amorphous phase of In-Ga-Zn-O with 4:2:3 cation stoichiometry, O atom (bonded to 1 In, 1 Ga and 1 Zn; 2.78 Å from the defect) at interstitial H (charge -1; as a hydroxyl; nearest metals Zn at 2.3 Å, Ga at 2.3 Å, Zn at 2.6 Å, Zn at 2.7 Å and In at 2.7 Å)
functional: r²SCAN
remark: not checked against measurements; a learned potential made the glass; metals trap two of the electrons, and in HSE06 such forms are almost never as stable as charge +1; without the cell's charged background, about 0.2 eV higher per unit of positive charge; with the core hole its sign may differ
initial-state O 1s binding-energy shift (relative to its element's mean in the defect-free film): 0.09 eV
initial-state O 1s binding-energy shift (relative to the same atom without the defect): -0.34 eV

Ca-Si codoped zincblende GaN with 4.17% and 4.17% of the cations replaced, respectively, stress-free, one quasi-random Ga44Ca2Si2N48 cell
functional: r²SCAN
remark: the same calculation in HSE06 missed its lab check
calculated band gap (counting any defect levels): 1.67 eV

Rh (Fm-3m), suspended (111)-oriented film, 0.66 nm in thickness,, 3 atomic layers, with 8 F atoms/nm² adsorbed in an ordered layer on the top face
functional: PBEsol on rescaled r2SCAN geometries
remark: this method missed its lab check on elements' work functions
work function (mean of the top and bottom faces): 5.87 eV

gaseous NiCpH, name: (cyclopentadienyl)hydridonickel
functional: r2SCAN-D4//ωB97X-D3(BJ)
remark: the singlet is spin-contaminated, so the true gap is probably about twice this
electronic energy of the singlet relative to the triplet: 0.33 eV

antiparallel bilayer PtSe2 with AbC AcB stacking, sites lettered from the bottom, anions in capitals, doped by two symmetric gates, carriers at 300 K, atoms held fixed, steps are vacuum above minus below, each extrapolated to the plane midway between the outermost atoms
functional: rev-vdW-DF2 with spin-orbit coupling
remark: the same calculation in r2SCAN+rVV10 missed its lab check
electrostatic potential step with 3×10¹³ holes per cm²: 83.7 mV
electrostatic potential step with 1×10¹³ holes per cm²: 87.0 mV
electrostatic potential step with 0.3×10¹³ holes per cm²: 88.3 mV
electrostatic potential step with no carriers: 89.0 mV
electrostatic potential step with 0.3×10¹³ electrons per cm²: 87.4 mV
electrostatic potential step with 1×10¹³ electrons per cm²: 84.4 mV

Re_Mo in free-standing monolayer Janus 2H-MoSSe
functional: r2SCAN+rVV10
remark: such values missed their lab check
transition level above valence band (+1/0): 1.16 eV
transition level below conduction band (+1/0): 0.50 eV
transition level relative to the vacuum level (+1/0): -4.72 eV
transition level above valence band (0/-1): 1.94 eV
transition level below conduction band (0/-1): -0.27 eV
transition level relative to the vacuum level (0/-1): -3.94 eV

AlN(0001), with three F for every four top Al atoms, Cl atom (in Cl3Si; bonded to Si; Cl-Si 2.04 Å) of reacted SiCl4 (split into Cl3Si (on F) and Cl (on Al)), coverage 1.00 per nm²
functional: r2SCAN on r2SCAN+rVV10 geometries
remark: the slab has an unscreened polarization field; other products may be lower
Bader charge of Cl (ground state): -0.71 e
Bader charge of Cl (with the core hole, counting its charge): 0.01 e
adsorbate's gain of Bader electrons with the core hole (which overstates the charge transfer): 0.13

Ruddlesden-Popper Ca4Sn3O10, stress-free
functional: LDA
remark: not checked against measurements; the Ruddlesden-Popper cell can't hold tilts that may lower it
energy relative to 3 perovskite CaSnO3 + 1 rock-salt CaO: 202.0 meV per formula unit

La_Hf + V_O complex at the (100)-plane 180° domain wall in Pca2₁ orthorhombic HfO2, with the tetragonal pattern kept and the polar layers in register, charge +1, defect at (0, 0, 0) and (0.25, -0.25, 0.25) of the non-polar parent's cell, 3-fold O site, one defect per 51 Å² of wall
functional: PBEsol on r2SCAN+rVV10 geometries
remark: not checked against measurements; the defect changes its form as the wall passes; the defect's form is only metastable; uncorrected for its images' field, which can attract the wall
size of its energy difference between the two domains: 0.464 eV

bare amorphous HfO2, reaction Hf(NMe2)4 → Hf(NMe2)3* + NMe2* (Hf(NMe2)4 = tetrakis(dimethylamido)hafnium), 1.19 nm² cell, gas at 10 Pa
functional: transition-state theory on ωB97M-V//r2SCAN+rVV10
remark: r2SCAN+rVV10 missed its lab check on sticking probabilities; one patch of a glass that a learned potential made; other bonds change too
log10 of the reverse rate constant in s⁻¹ (250 °C): 2.1
log10 of the reaction probability per collision (250 °C): 0.0

amorphous Si3N4 film surface with NH2 and NH site densities of 4.3 and 4.3 nm⁻², respectively, bis(ethylcyclopentadienyl)ruthenium adsorbed on a full inhibitor layer of benzotriazole (bound by benzotriazole + NH2* → C6H4N3* + NH3; 3.4 per nm²), less one molecule per cell,, 1.16 nm² cell
functional: transition-state theory on ωB97M-V//r2SCAN+rVV10
remark: not checked against measurements; one patch of a glass that a learned potential made; the slab has a lower form; with estimated vibrations
Arrhenius activation energy of molecular desorption (250 °C): 1.23 eV
log10 of the rate constant of molecular desorption in s⁻¹ (150 °C): 3.6
log10 of the rate constant of molecular desorption in s⁻¹ (250 °C): 6.4
log10 of the rate constant of molecular desorption in s⁻¹ (350 °C): 8.3

gas-phase ion-pair formation e⁻ + Fe(CO)3(OH2) → Fe(CO)2(OH2)⁻ (as loosely held pieces) + CO⁺ + e⁻
functional: r2SCAN-D4//ωB97X-D3(BJ)
remark: not checked against measurements; a ground state's spin is unsure
thermochemical threshold energy at 0 K: 15.25 eV

gas-phase electron-impact dissociative ionization WF2Cl2 + e⁻ → F⁺ + WFCl2 + 2e⁻
functional: ωB97M-V//ωB97X-D3(BJ)
remark: not checked against measurements
thermochemical threshold energy at 0 K: 22.46 eV

bare a-InGaZnO4, C atom (bonded to 3 H and N; one of 6 alike) of intact adsorbed SiH(NMe2)3, coverage 0.86 per nm²
functional: PBEsol ΔSCF on r2SCAN+rVV10 geometries
remark: its lab check passed, but had no case like this; one small patch, and a learned potential made the glass; at best metastable, as a reacted form is lower; a bond of the surface opens
core-level C 1s binding energy (from the vacuum level of the adsorbate-free surface, calibrated to one measured line): 291.28 eV

gas-phase reaction GeMe3(nBu) → GeMe3 + nBu
functional: a collision-limit estimate on ωB97M(2)//PBE0-D3(BJ)
remark: not checked against measurements
log10 of an upper bound on the high-pressure rate constant in s⁻¹ (200 °C): -16.5
log10 of an upper bound on the high-pressure rate constant in s⁻¹ (300 °C): -10.1
log10 of an upper bound on the high-pressure rate constant in s⁻¹ (400 °C): -5.6

interstitial Co in amorphous CaMgSi2O6, charge +3, Fermi level at mid-gap, mean over cells' lowest sites
functional: HSE06 on r2SCAN geometries
remark: not checked against measurements; a learned potential made the glass
solution energy (against a free Co atom): -1.61 eV

MoH + O channel of gas-phase Mo(O)H dissociation
functional: CCSD(T)//ωB97X-D3(BJ)
remark: not checked against measurements; some of this molecule's thresholds have a large triples correction
bond dissociation energy at 0 K: 5.98 eV

CH2CHCH adsorbate on TaSi2(10-12), Si-terminated
functional: rev-vdW-DF2
net Bader charge on the adsorbate: -1.36 e
work function change on adsorption (one adsorbate per 1.53 nm²): -0.47 eV
highest harmonic wavenumber of the adsorbate: 3055 cm-1

amorphous In-Ga-Zn oxide (In:Ga:Zn = 3:1:1), In atom (bonded to 6 O; 3.81 Å from the defect) at an O vacancy (charge 0; the missing O was bonded to 3 In; nearest metals In at 1.9 Å, In at 1.9 Å, In at 2.0 Å, Ga at 3.5 Å and In at 3.8 Å)
functional: HSE06 on r2SCAN geometries
remark: such values missed their lab check, which had only other elements; a learned potential made the glass
quadrupole coupling C_Q of ¹¹⁵In: -148 MHz

α-cristobalite SiO2(101) with 4.9 single silanols per nm², Hf atom (in C12H29HfO4; bonded to 4 O, and to 2 O of the surface) of reacted Hf(OiPr)4 (turned into C12H29HfO4 (with H from the slab, on O)), coverage 0.61 per nm²
functional: r2SCAN+rVV10
remark: other products may be lower
shortest bond length Hf-O: 1.92 Å
longest bond length Hf-O: 2.31 Å
shortest bond length Hf-O (to the surface): 2.06 Å
longest bond length Hf-O (to the surface): 2.46 Å
height above the adsorbate-free surface's top heavy atom: 1.5 Å

HfSiO4 (I41/amd), vacancy of O, charge +1, spin 1/2, about Cs symmetry, nucleus: Hf with 8 O at 2.09 to 2.27 Å, 3.65 Å from the atom with the most spin
functional: HSE06
remark: this charge is never the stable one; the isotropic part lacks core polarization
principal ¹⁷⁷Hf hyperfine value (smallest in size): 21.4 MHz
principal ¹⁷⁷Hf hyperfine value (middle in size): 21.5 MHz
principal ¹⁷⁷Hf hyperfine value (largest in size): 27.3 MHz

gas-phase dissociative ionization e⁻ + TiCp2Cl2 → TiCp2Cl⁺ + Cl + 2 e⁻
functional: PBE0-D3(BJ)//ωB97X-D3(BJ)
remark: not checked against measurements
thermochemical threshold energy at 0 K: 9.84 eV

SiClI* dissociation into SiI* and Cl* on the Si-terminated C49-TiSi2(021) surface (a < c < b)
functional: harmonic transition-state theory on RPBE//rev-vdW-DF2
remark: the saddle has no imaginary mode on a rigid slab; the surface itself rearranges
log10 of the forward rate constant in s⁻¹ (200 °C): 7.8
log10 of the forward rate constant in s⁻¹ (300 °C): 8.6
log10 of the forward rate constant in s⁻¹ (400 °C): 9.1
log10 of the backward rate constant in s⁻¹ (300 °C, per site at unit coverages): 3.4

hydroxylated h-La2O3(0001) with 10.0 OH/nm², reaction O-H* + HfCl4 → O-HfCl3* + HCl (first ligand exchange), 1.20 nm² cell
functional: transition-state theory on ωB97M-V//r2SCAN+rVV10
remark: r2SCAN+rVV10 missed its lab check on barriers; a higher saddle may lie on the way; a lower path may exist; other bonds change too; the saddle may be that of another motion
log10 of the rate constant of crossing the barrier in s⁻¹ (from the adsorbed state, 100 °C): -14.5
log10 of the rate constant of crossing the barrier in s⁻¹ (from the adsorbed state, 200 °C): -8.7
log10 of the rate constant of crossing the barrier in s⁻¹ (from the adsorbed state, 300 °C): -5.0
log10 of the rate constant of crossing the barrier in s⁻¹ (from the adsorbed state, 400 °C): -2.3